First-principles data

According to r2SCAN meta-GGA, Zn2CdMgS4 (P-42m, no. 111) (+1% (001) biaxial strain) has a ΔE vs. the undeformed cell of 0.940 meV per atom and a mean in-plane normal stress in the tension-positive convention of 0.686 GPa. At the r2SCAN meta-GGA level, Cu3Nb4 (P6/mmm, no. 191) shows an atomic volume of 15.2 A^3/atom. According to optB88-vdW, CaBa2F6 (Immm, no. 71) has a theoretical Eg of 6.58 eV. According to MACE-MPA-0 (machine-learned potential), HgMg3STe3 (P3m1) has a min. optical phonon freq. at Γ (imag. as negative) of 25.17 cm-1. At the r2SCAN+D3(BJ)-ATM level, magnesium metasilicate post-perovskite (+1.12% shear, axes [010] and [100]) shows a ΔE vs. the undeformed cell of 0.274 meV per atom and a τ_shear of 0.972 GPa. At the r2SCAN meta-GGA level, CoLaGe3 (I4mm, no. 107) shows a formation energy of -0.58 eV per atom. According to MACE-MPA-0 (machine-learned potential), Ga4B2As3Sb3 (P3m1, no. 156) (+1% (0001) biaxial strain) has an atomic volume of 23.4 A^3/atom. According to HISS, MgTi (P4/nmm, no. 129) (remark: doubtful) has a N(E) within ~0.2 eV of EF of 0.408 states/eV per atom and an avg. Fermi velocity vF of 3.516 10⁵ m/s.